Simulation summary

| crystal | symmetry | system | functional | remark | result |
|---|---|---|---|---|---|
| rhombohedral CdMg<sub>2</sub>Se<sub>5</sub>Zn<sub>2</sub> | R3m | (11-20) face, 6.2 Å thick | SevenNet-0 (machine-learned potential) | - | surface energy 0.39 J/m2 |
| HfCu2In | - | (110) film, about 9 Å thick | r2SCAN | - | computed band gap 0.00 eV |
| delta-Ga<sub>3</sub>Ni<sub>5</sub> | - | Ga-site Pb (next to 4 Ga and 8 Ni), 1 out of 12 | BEEF-vdW | - | density of states within about 0.4 eV of the Fermi level 0.493 states/eV per atom |
| tetragonal AlSiY | I4<sub>1</sub>md | neutral missing Y atom, 30-site supercell | r2SCAN | - | density of states within about 0.4 eV of the Fermi level 0.268 states/eV per atom |
| Ni2In-type FeGeNi | - | (11-20) face, 8.0 Å thick | PBEsol | not the ground state | density of states within about 0.2 eV of the Fermi level 0.974 states/eV per atom; spin polarisation near the Fermi level -55.39 %; largest spin moment on one atom 2.423 μB |
| monoclinic Li<sub>2</sub>O<sub>3</sub>Ta | C2/m | (010) face, 13.2 Å thick | r2SCAN | - | ionization potential 3.60 eV |
| monoclinic SeTeZr | P2<sub>1</sub>/m | - | HSE06+D3(BJ) | doubtful | computed smallest direct gap 0.460 eV |
| alpha-MoNiO<sub>4</sub> | - | Ni-site Cr (site 2 of 2), 1 out of 4 | LDA | doubtful: it includes the strain energy of another functional's geometry | substitution energy -2.63 eV |
| cubic H<sub>6</sub>LuNaRu | F-43m | neutral missing Lu atom, pure-element reservoirs, 36-atom supercell | MS-PBEl | - | formation energy 8.35 eV |
| tetragonal Au<sub>2</sub>PdSn | I-4m2 | Pd-site Ag, 1 out of 8 | r2SCAN | doubtful | density of states within about 0.4 eV of the Fermi level 0.413 states/eV per atom |
| monoclinic Cl<sub>6</sub>Pb<sub>2</sub>Pd | P2<sub>1</sub>/c | (001) face, 4.0 Å thick | r2SCAN | - | surface energy 0.14 J/m2 |
| VMn2Zn | P4/mmm | neutral Zn-on-V antisite, 32-atom cell, from the pure elements | MACE-MPA-0 (machine-learned potential) | - | formation energy 0.74 eV |
| monoclinic In<sub>5</sub>Rh<sub>2</sub> | C2/m | (001) face, 14.3 Å thick | HSE06 | - | work function 3.93 eV |
| orthorhombic Mg<sub>2</sub>O<sub>3</sub>Sr | Immm | (100) face, 8.3 Å thick | HISS+SOC | - | electron affinity 1.78 eV |
| monoclinic AlSn<sub>2</sub>Zr<sub>5</sub> | C2/c | neutral interstitial Zr, 32-site supercell | r2SCAN | - | largest shift of a host atom 0.802 Å |
| tetragonal CoSn<sub>2</sub> | I4/mcm | (100) face, 12.6 Å thick | HSE06 | doubtful: it includes the strain energy of another functional's geometry | surface energy 0.93 J/m2 |
| monoclinic Ba<sub>4</sub>S<sub>12</sub>Sn<sub>3</sub>Te | Pm | - | HSE06 | - | onset of strong absorption (10 per μm) 2.448 eV; refractive index at 193 nm 2.463; extinction coefficient at 193 nm 2.422 |
| B4P2AsSb | Pmm2 | neutral B vacancy (next to 2 As and 2 P), 32-atom cell | r2SCAN+rVV10 | doubtful: the moment doesn't fit the electron count, so bands are partly filled on this k-mesh | net spin moment of the cell 1.823 μB; largest spin moment on one atom 0.138 μB |
| orthorhombic Ni<sub>4</sub>Pd | Immm | - | HSEsol | - | magnetic moment 0.73 μB/atom |
| orthorhombic Li<sub>3</sub>PS<sub>4</sub> | Pmn2<sub>1</sub> | S-site N (site 2 of 3), 1 out of 16 | HSE06 | - | lattice constant a 7.608 Å; lattice constant b 6.615 Å; lattice constant c 6.075 Å; mean distance from the doped site to its nearest neighbour 1.623 Å; change in volume per atom -2.851 % |
| trigonal GaMn<sub>8</sub>Zr<sub>3</sub> | P3m1 | - | HSE06 | doubtful: the cells may be in different spin or electronic states, so their differences needn't come from the stated change | largest spin moment on one atom 3.273 μB |
| monoclinic As<sub>2</sub>At<sub>3</sub>PSr<sub>6</sub> | C2/m | - | r2SCAN | - | volume 37.0 Å³/atom |
| trigonal Mo<sub>2</sub>S<sub>5</sub>Se<sub>3</sub>Ta<sub>2</sub> | P3m1 | Ta-site Nb (next to 3 S and 3 Se), 1 out of 6 | rVV10 | - | density of states within about 0.4 eV of the Fermi level 0.395 states/eV per atom |
| monoclinic Ge<sub>3</sub>Mo<sub>2</sub>Si<sub>3</sub>W | Cm | Mo-site Mn (next to 6 Ge and 4 Si), 1 out of 6 | MS-PBEl | doubtful: it includes the strain energy of another functional's geometry | substitution energy 1.11 eV |